Simulation summary

SnSi8C (space group R3m); PBEsol; volume: 19.2 Å³ per atom